With DFT-r2SCAN, we obtain for AuGeBi (P3m1) a bulk modulus of 30 GPa.

Calculations on SrCoCu2O4 (No. 123) with DFT-PBEsol yield a bulk modulus of 91 GPa.